## YZrNi2 (P21/m)
r²SCAN results
volume-normalized absorption cross section of a small nanosphere in water (400–700 nm): 15 μm²/μm³
volume-normalized absorption cross section of a small nanosphere in water (700–1350 nm): 5.6 μm²/μm³

## Sr2MgSbO6 (Fm-3m)
r²SCAN results
average spin moment m_s per O site including the moments it induces: 0.16 μB

## CsV3O8 (cesium trivanadate) (P21/m)
r²SCAN results
hole effective mass along b: 6.1 mₑ
a-axis hole mass m_h,a: 6.2 mₑ

## NiPt5Te12 (C2/m)
HSE results
calculated E_g: 0.00 eV

## Cs2CO3 (P21/c)
r²SCAN shifted to the HSE06 gap results
direct absorption onset at α = 1 μm⁻¹: 6.47 eV
calculated optical absorption onset relative to E_g: 1.39 eV
direct absorption onset at α = 10 μm⁻¹: 7.35 eV
direct optical absorption coefficient α at λ = 589 nm: 0.00 per μm
ideal solar conversion efficiency of a 0.5 micron thick PV cell without phonon-assisted absorption: 0.0 %

## Zn6GaAl12 (R-3)
r²SCAN results
average Bader volume of Zn: 16.8 Å3
average Bader volume of Ga: 19.8 Å3
average Bader volume of Al: 14.7 Å3

## RbTl2LaI6 (R3)
r²SCAN+rVV10 results
La quadrupolar coupling constant C_Q (absolute value): 4.08 MHz
La NQR frequency ν_NQR (highest line): 0.875 MHz

## ScNiGa2 (Cmcm)
r²SCAN results
g(E_F): 0.37 per eV per atom